| formula | space group | method | result |
|---|---|---|---|
| CaMnP2O7 | P21/c | r2SCAN+U | shortest P–O distance 1.52 Å; shortest Mn–O distance 2.16 Å; shortest Ca–O distance 2.30 Å |
| manganese palladium ruthenium oxide MnPdRuO₆ | C2/c | r2SCAN+U | shortest Ru–O distance 1.91 Å; shortest Mn–O distance 1.95 Å; shortest Pd–O distance 1.97 Å |
| PrAu₂In₄ intermetallic | Pnma | r2SCAN | shortest Au–In distance 2.80 Å; shortest Pr–In distance 3.30 Å |
| rubidium cadmium oxide Rb₂CdO₂ | Pbcn | r2SCAN | shortest Cd–O distance 2.19 Å; shortest Rb–O distance 2.78 Å |
| potassium iron neptunium oxide K₃FeNp₂O₉ | P3̄m1 | r2SCAN | shortest Np–O distance 2.02 Å; shortest Fe–O distance 2.03 Å; shortest K–O distance 2.87 Å |
| ordered PbZr₀.₅Ti₀.₅O₃ | Cm | r2SCAN | shortest Ti–O distance 1.83 Å; shortest Zr–O distance 2.01 Å; shortest Pb–O distance 2.38 Å |
| Ba5As2 | C2/c | r2SCAN+rVV10 | shortest Ba–As distance 3.29 Å |
| Ca8B3N8 | C2/m | r2SCAN | shortest B–N distance 1.36 Å; shortest Ca–N distance 2.31 Å |
| Cs2ZnNp2S6 | C2/m | r2SCAN+rVV10 | shortest Zn–S distance 2.39 Å; shortest Np–S distance 2.66 Å; shortest Cs–S distance 3.45 Å |
| erbium nickel boride ErNi₂B₂ | C2/c | r2SCAN | closest B–B contact distance 1.75 Å; shortest Ni–B distance 2.00 Å; shortest Er–B distance 2.67 Å |
| manganese iron aluminum boride Mn₂Fe₅AlB₂ | P4/mbm | r2SCAN | shortest Fe–B distance 2.02 Å; shortest Fe–Al distance 2.42 Å; shortest Mn–B distance 2.44 Å |
| sodium protactinium titanium sulfide Na₃PaTi₂S₆ | C2/m | r2SCAN | shortest Ti–S distance 2.55 Å; shortest Pa–S distance 2.68 Å; shortest Na–S distance 2.79 Å |
| La2In3SnTe6 | C2/m | r2SCAN+rVV10 | shortest La–Te distance 3.19 Å; shortest Sn–Te distance 3.20 Å; shortest In–Te distance 3.25 Å |
| SrAsO₃ | Cm | r2SCAN | shortest As–O distance 1.67 Å; shortest Sr–O distance 2.41 Å |
| BaAgSi | P213 | r2SCAN | shortest Ag–Si distance 2.50 Å; shortest Ba–Si distance 3.37 Å |
| Mn₅Pt₆Ga intermetallic | Immm | r2SCAN | shortest Pt–Ga distance 2.66 Å; shortest Mn–Pt distance 2.68 Å |
| Ti4Nb2Ge3C3 | C2/c | r2SCAN | shortest Ti–C distance 2.12 Å; shortest Nb–C distance 2.16 Å; shortest Ti–Ge distance 2.71 Å |
| calcium tantalum niobium nitride Ca₃TaNb₂N₆ | C2/m | r2SCAN | shortest Ta–N distance 2.16 Å; shortest Nb–N distance 2.19 Å; shortest Ca–N distance 2.41 Å |
| Ca₂Mg₃Zn₄ intermetallic | Cmce | r2SCAN | shortest Mg–Zn distance 2.74 Å; shortest Ca–Zn distance 3.02 Å |
| copper rhodium fluoride Cu₃RhF₈ | P1 | r2SCAN+U | shortest Cu–F distance 1.90 Å; shortest Rh–F distance 1.96 Å |
| Cs₅P₂Br₂ | Cmce | r2SCAN+rVV10 | closest P–P contact distance 2.16 Å; shortest Cs–P distance 3.57 Å; shortest Cs–Br distance 3.59 Å |
| strontium zinc arsenide SrZn₂As₂ | Pnma | r2SCAN | shortest Zn–As distance 2.47 Å; shortest Sr–As distance 3.19 Å |
| Zr₆NS | R32 | r2SCAN | shortest Zr–N distance 2.25 Å; shortest Zr–S distance 2.47 Å |
| LiBaPrO3 | P21/m | r2SCAN | shortest Li–O distance 1.87 Å; shortest Pr–O distance 2.36 Å; shortest Ba–O distance 2.69 Å |